## H in place of one Cu atom 2.5 Å below the Cu(110) surface, H sits at the side of the vacancy, whose formation is included
BEEF-vdW on rescaled rev-vdW-DF2 geometries results
remark: the same calculation in rev-vdW-DF2 missed its lab check on pure metals
substitution energy of H for Cu, H from gaseous ½ H2, Cu returned to solid Cu: 1.31 eV
impurity segregation energy, E(this site) − E(same site type 3.7 Å deep): -0.10 eV

## Ni2Si in #62, interstitial phosphorus diffusion, P on the Si site with that atom kicked out in the ground state, along the fastest diffusion direction, [010], PH3 and H2 at 1 bar each, assuming a dilute solution and no compound formation
r2SCAN + harmonic transition-state theory results
remark: not checked against measurements; the lowest interstitial has a host atom off its site, which may take a high barrier to reach; in the undisturbed crystal it would dissolve less, bind to vacancies more strongly and perhaps move faster; the small cell strains the saddle, raising its energy; reaching this path from the most stable site may cost more
log₁₀ of the permeability Φ (atoms m⁻¹ s⁻¹) at 100 °C: -32.3
log₁₀ of the permeability Φ (atoms m⁻¹ s⁻¹) at 400 °C: -7.7
log₁₀ of the permeability Φ (atoms m⁻¹ s⁻¹) at 800 °C: 3.9